DFT results

compound & space group & functional & remark & heat of formation [eV per atom] \\
\hline
TiZrWN3 & P-6 & HSE06 & doubtful: it includes the strain energy of another functional's geometry & -1.13 \\
ScSb$_{3}$S$_{6}$ & R$\bar{3}$, rhombohedral & rev-vdW-DF2 & doubtful: it includes the strain energy of another functional's geometry & -0.73 \\
Au-Ag-Zn compound Au$_{3}$AgZn$_{4}$ & R$\bar{3}$m, rhombohedral & PET-OMat-S (machine-learned potential) & - & -0.19 \\
GePbCSn & P$\bar{4}$m2, tetragonal & r2SCAN+rVV10 & - & 0.76 \\
InAlS$_{3}$ (indium aluminum sulfide) & R32, rhombohedral & PBEsol & - & -0.83 \\
Ag2InAlO2Se2 & P1 & optPBE-vdW & - & -1.00 \\
KAgPbF$_{6}$ (potassium silver lead fluoride) & P312, trigonal & PBEsol & - & -1.94 \\
Ti-Ru-Cu compound TiRuCu & I4mm, tetragonal & r2SCAN & - & -0.29 \\
Pt-Li-Zn compound PtLiZn & I4mm, tetragonal & PBEsol & - & -0.47 \\
Ga$_{3}$CuP$_{2}$Te$_{2}$ & P$\bar{4}$m2, tetragonal & PET-MAD-S 1.6 (machine-learned potential) & - & -0.41 \\
LiAg$_{2}$Ga$_{3}$O$_{6}$ (lithium silver gallium oxide) & C2/m, monoclinic & MACE-MPA-0 (machine-learned potential) & - & -1.55 \\
Al$_{3}$P$_{2}$As & Imm2, orthorhombic & PET-OMat-S (machine-learned potential) & - & -0.58 \\
Zr-In compound Zr$_{3}$In & P6$_{3}$/mmc, hexagonal & PET-OMAD-S (machine-learned potential) & - & -0.27 \\
Fe6Ir2RhAu3 & C2/m & HSE06 & - & -0.18 \\
Y-Au-Ga compound YAu$_{2}$Ga$_{3}$ & P6/mmm, hexagonal & AM05 & - & -0.48 \\
Y-Pt compound YPt$_{5}$ & F$\bar{4}$3m, cubic & optPBE-vdW & - & -0.64 \\
Mn$_{2}$La$_{2}$O$_{3}$Se$_{2}$ & I4/mmm, tetragonal & HSE06 & - & -2.49 \\
ScVB4 & Immm & LDA & doubtful: it includes the strain energy of another functional's geometry & -0.87 \\
ZnInGaTe4 & I-4 & r2SCAN+D3(BJ) & - & -0.46 \\
Mo$_{2}$B$_{3}$ (molybdenum boride) & Imm2, orthorhombic & PBEsol & - & -0.44 \\
Ti-Pt-Pd compound TiPtPd$_{2}$ & P4/mmm, tetragonal & LDA & - & -0.79 \\
GaAl2P3 & Pmn21 & vdW-DF3-opt2 & doubtful: it includes the strain energy of another functional's geometry & -0.56 \\
ZnNb$_{4}$C$_{2}$P & P$\bar{6}$m2, hexagonal & MS0 & - & -0.57 \\
MgGeSe$_{3}$ & R$\bar{3}$, rhombohedral & rMS-RPBEl & - & -0.45 \\
Nb-Pt compound NbPt$_{3}$ & Pm$\bar{3}$m, cubic & PBEsol & - & -0.54 \\
Ba$_{2}$GaTaO$_{6}$ (barium gallium tantalum oxide) & Fm$\bar{3}$m, cubic & LDA & - & -3.11 \\
YSi$_{2}$NbO$_{8}$ & I$\bar{4}$, tetragonal & r2SCAN & - & -3.11 \\
SrCu$_{2}$P (strontium copper phosphide) & I$\bar{4}$m2, tetragonal & LDA & doubtful: it includes the strain energy of another functional's geometry & -0.41 \\
PdAlF$_{6}$ (palladium aluminum fluoride) & C2/m, monoclinic & vdW-DF-cx & - & -2.44 \\
GeRu$_{2}$O$_{6}$ & P$\bar{3}$1m, trigonal & HSE06 & doubtful & -1.09 \\
ordered Nb$_{0.5}$Ta$_{0.5}$Al$_{3}$ & P4/mmm, tetragonal & r2SCAN & - & -0.43 \\
Sr$_{2}$LaTaO$_{6}$ (strontium lanthanum tantalum oxide) & C2/m, monoclinic & r2SCAN & - & -3.40 \\